{"formula": "Ca2PdAu", "sg": "Amm2", "xc": "DFT-r2SCAN", "mass per unit volume [g/cm^3]": 6.558, "average nearest-neighbour interatomic distance [Å]": 2.929, "a [Å]": 4.428, "b-axis lattice constant [Å]": 4.021, "lattice parameter c [Å]": 10.91, "mean distance d_avg of the 9 nearest atoms from the Pd site [Å]": 3.017}
{"formula": "BaHgF4", "sg": "P4/mmm", "xc": "DFT-HSE06", "mass per unit volume [g/cm^3]": 6.742, "average nearest-neighbour interatomic distance [Å]": 2.500, "a [Å]": 4.141, "lattice parameter c [Å]": 5.944, "mean distance d_avg of the 8 nearest atoms from the Ba site [Å]": 2.628}
{"formula": "Ba2AgAu4As3", "sg": "P-4m2", "xc": "DFT-r2SCAN", "mass per unit volume [g/cm^3]": 9.921, "average nearest-neighbour interatomic distance [Å]": 2.817, "a [Å]": 4.668, "lattice parameter c [Å]": 10.72, "avg. 1NN shell distance (As site) [Å]": 2.698}
{"formula": "Pb2Zn2STe2Se", "sg": "Pm", "xc": "DFT-r2SCAN", "mass per unit volume [g/cm^3]": 6.460, "average nearest-neighbour interatomic distance [Å]": 2.607, "a [Å]": 6.928, "b-axis lattice constant [Å]": 4.324, "lattice parameter c [Å]": 8.288, "angle between the a and c axes of the conventional cell [degrees]": 109.3}
{"formula": "IrPt2Zn", "sg": "P4/mmm", "xc": "DFT-r2SCAN", "mass per unit volume [g/cm^3]": 18.51, "average nearest-neighbour interatomic distance [Å]": 2.709, "a [Å]": 3.831, "lattice parameter c [Å]": 3.959, "mean distance d_avg of the 12 nearest atoms from the Ir site [Å]": 2.739}
{"formula": "Na5LiCl3Br3", "sg": "P1", "xc": "DFT-HSE06", "mass per unit volume [g/cm^3]": 2.104, "average nearest-neighbour interatomic distance [Å]": 2.612, "a [Å]": 6.284, "b-axis lattice constant [Å]": 7.614, "lattice parameter c [Å]": 8.862, "Li–neighbour distance averaged over the 4 closest atoms [Å]": 2.487}
{"formula": "CsK2Au3Br6", "sg": "C2/m", "xc": "DFT-PBEsol", "mass per unit volume [g/cm^3]": 3.741, "average nearest-neighbour interatomic distance [Å]": 2.637, "a [Å]": 9.477, "b-axis lattice constant [Å]": 16.36, "angle between the a and c axes of the conventional cell [degrees]": 113.0, "K–neighbour distance averaged over the 6 closest atoms [Å]": 3.317}
{"formula": "W2SiGe", "sg": "Cmmm", "xc": "DFT-r2SCAN", "mass per unit volume [g/cm^3]": 13.04, "average nearest-neighbour interatomic distance [Å]": 2.549, "a [Å]": 3.246, "b-axis lattice constant [Å]": 4.595, "lattice parameter c [Å]": 7.996, "mean distance d_avg of the 12 nearest atoms from the W site [Å]": 2.811}
{"formula": "KRbZnSnTe4", "sg": "I222", "xc": "DFT-r2SCAN", "mass per unit volume [g/cm^3]": 4.865, "average nearest-neighbour interatomic distance [Å]": 2.944, "a [Å]": 7.196, "b-axis lattice constant [Å]": 8.806, "lattice parameter c [Å]": 8.823, "Rb–neighbour distance averaged over the 10 closest atoms [Å]": 3.717}
{"formula": "Ta2RuNi", "sg": "P4/mmm", "xc": "DFT-r2SCAN", "mass per unit volume [g/cm^3]": 14.55, "average nearest-neighbour interatomic distance [Å]": 2.722, "a [Å]": 4.037, "lattice parameter c [Å]": 3.654, "mean distance d_avg of the 12 nearest atoms from the Ta site [Å]": 2.766}
{"formula": "BaSrSi8O18", "sg": "P312", "xc": "DFT-r2SCAN", "mass per unit volume [g/cm^3]": 3.613, "average nearest-neighbour interatomic distance [Å]": 1.703, "a [Å]": 6.457, "lattice parameter c [Å]": 9.390, "Ba–neighbour distance averaged over the 6 closest atoms [Å]": 2.741, "Sr–neighbour distance averaged over the 6 closest atoms [Å]": 2.705}
{"formula": "In2S2Te", "sg": "Immm", "xc": "DFT-r2SCAN", "mass per unit volume [g/cm^3]": 5.111, "average nearest-neighbour interatomic distance [Å]": 2.662, "a [Å]": 3.919, "b-axis lattice constant [Å]": 5.394, "lattice parameter c [Å]": 12.95, "mean distance d_avg of the 6 nearest atoms from the In site [Å]": 2.756}
{"formula": "KPd2P2", "sg": "I4/mmm", "xc": "DFT-r2SCAN", "mass per unit volume [g/cm^3]": 4.853, "average nearest-neighbour interatomic distance [Å]": 2.611, "a [Å]": 4.186, "lattice parameter c [Å]": 12.26, "mean distance d_avg of the 4 nearest atoms from the Pd site [Å]": 2.380}
{"formula": "HfV2C3", "sg": "P-3m1", "xc": "DFT-r2SCAN", "mass per unit volume [g/cm^3]": 8.703, "average nearest-neighbour interatomic distance [Å]": 2.136, "a [Å]": 3.068, "lattice parameter c [Å]": 7.408, "mean distance d_avg of the 6 nearest atoms from the V site [Å]": 2.119}
{"formula": "NbRu2Mo3", "sg": "Amm2", "xc": "DFT-r2SCAN", "mass per unit volume [g/cm^3]": 10.48, "average nearest-neighbour interatomic distance [Å]": 2.625, "a [Å]": 3.109, "b-axis lattice constant [Å]": 4.383, "lattice parameter c [Å]": 13.55, "avg. 1NN shell distance (Ru site) [Å]": 2.849}
{"formula": "Sr2AuO2Cl", "sg": "R-3m", "xc": "DFT-r2SCAN", "mass per unit volume [g/cm^3]": 5.489, "average nearest-neighbour interatomic distance [Å]": 2.330, "a [Å]": 4.043, "lattice parameter c [Å]": 28.19, "mean distance d_avg of the 18 nearest atoms from the Cl site [Å]": 3.586}